First-principles data

Compound, Space group, Case, Method, Remark, Result
low-cristobalite SiO₂ (101) facet terminated by single silanols at 4.9/nm², -, "F atom (bonded to Nb) of intact adsorbed NbF5, surface coverage 0.61 nm⁻²", HSE06 ΔSCF on r2SCAN+rVV10 geometries, "its lab check passed, but had no case like this", "F 1s binding energy (referenced to the vacuum level of the adsorbate-free surface, calibrated to one measured line) 692.28 eV"
AlB2-type YB₂, -, DFT-r2SCAN optimised crystal structure, HSE06, -, G/A (ballistic) across (0001) 0.521 ×10¹⁵ S/m²; G/A (ballistic) across (101̄0) 0.601 ×10¹⁵ S/m²; G/A (ballistic) across (112̄0) 0.596 ×10¹⁵ S/m²; G/A (ballistic) across (101̄1) 0.575 ×10¹⁵ S/m²
V_O near the a-Al₂O₃/a-In₃GaZn₂O₈ interface, -, "d = 2.3 Å from interface 1 into a-In₃GaZn₂O₈, first shell 2 Ga / 1 Zn", HISS, one site in one model; one charge is only metastable; the glass itself may hold the carrier; includes a wider rearrangement of the stack; not converged with the cell's size; a lower structure may be missing; the same calculation in HSE06 missed its lab check, (+2/+1) charge transition level above the VBM of amorphous In₃GaZn₂O₈ 4.03 eV; (+2/0) charge transition level above the VBM of amorphous In₃GaZn₂O₈ 3.36 eV
lanthanum-doped wurtzite Al₀.₇₅Sc₀.₂₅N (16.7% of cation sites), -, "(0001) thin film under +3% biaxial strain, one quasirandom Al₂₈Sc₁₂La₈N₄₈ supercell", PBEsol, not checked against measurements, "longitudinal bulk acoustic wave velocity along the c axis, open circuit 7.01 km/s"
a-InGaZnO₄ (cooling rate 3 K/ps), -, "O atom (bonded to 1 Ga and 3 Zn; 3.48 Å from the defect) at interstitial H (charge +1; as a hydroxyl; nearest metals Ga at 2.3 Å, Zn at 2.4 Å, Zn at 2.5 Å, Ga at 2.6 Å and Zn at 3.2 Å)", LAK on r2SCAN geometries, "such values missed their lab check; a learned potential made the glass; the sign means little, as η is near 1", C_Q (e²qQ/h) of ¹⁷O 1.41 MHz
the gas-phase reaction SiH3(iBu) → SiH2 + isobutane, -, -, transition-state theory on CCSD(T)//PBE0-D3(BJ), not checked against measurements, decadic logarithm of k∞ in s⁻¹ at a temperature of 200 °C -18.5; decadic logarithm of k∞ in s⁻¹ at a temperature of 300 °C -12.9; decadic logarithm of k∞ in s⁻¹ at a temperature of 400 °C -9.0
4H-SiC, -, "complex formed by Al at the Si position and a H interstitial defect (Al_Si–Hᵢ), 4H polytype, charge -1, spin 1/2, on the quasi-cubic site of Si, about Cs symmetry, nucleus: Al with 4 C at 1.97 to 1.99 Å, part of the defect, 2.38 Å from the atom with the most spin", r2SCAN on HSE06 geometries, this charge is never the stable one, ²⁷Al CQ -1.25 MHz; integrated spin magnetization in the atom's Voronoi volume 0.007 electrons
beta1-AlCu₃, -, -, r²SCAN, not checked against measurements; the lattice has imaginary phonons at 295 K in one or more functionals, G/A (ballistic) across (001) 1.03 ×10¹⁵ S/m²; G/A (ballistic) across (110) 1.02 ×10¹⁵ S/m²; G/A (ballistic) across (111) 1.08 ×10¹⁵ S/m²; direction-averaged specific Sharvin conductance 1.05 ×10¹⁵ S/m²
bare W(110), -, "reaction MoOCl4 → MoOCl3* + Cl* at a full inhibitor layer of trimethoxy(propyl)silane (bound by Si(nPr)(OMe)3 → SiC5H13O2* + CH2O* + ½ H2; 2.0 per nm²), 1.48 nm² cell", r2SCAN+rVV10, "the inhibitors move aside, over an unknown barrier", TS bond length of the reacting Mo–Cl pair 2.68 angstrom; TS bond length of the reacting Cl–W pair 4.07 angstrom
amorphous phase of In-Ga-Zn-O with 1:1:4 cation stoichiometry, -, "O atom (bonded to 1 Ga and 3 Zn; 3.53 Å from the defect) at an O vacancy (charge 0; the missing O was bonded to 4 Zn; nearest metals Zn at 1.7 Å, Zn at 1.8 Å, Zn at 2.0 Å, Zn at 2.1 Å and Zn at 2.8 Å)", r²SCAN, such values missed their lab check; a learned potential made the glass, C_Q (e²qQ/h) of ¹⁷O 1.77 MHz; ηQ 0.52
rhombohedral YOF, #166, Cu interstitial defect (Cuᵢ), DD-RSH-CAM, a lower state may be missing; this method missed its lab check on levels, ZPL energy for electron capture by the +2 charge state 4.67 eV; E_rel (e⁻ capture at q = +2) 1.51 eV; mean energy of the phonons coupled to electron capture by a center of charge +2 60 meV; lower bound on the electron–phonon coupling strength (Huang–Rhys S) for electron capture at defect charge +2 25.3; classical CC-diagram barrier to nonradiative electron trapping by a defect of charge +2 1.64 eV; photoluminescence peak energy for radiative recombination of a conduction-band electron with the defect in charge state +2 3.15 eV
gaseous HfCl2(OMe)2, -, name: dichlorodimethoxohafnium, ωB97M-V//ωB97X-D3(BJ), -, cation relaxation energy (E_relaxed − E_neutral geometry) -0.59 eV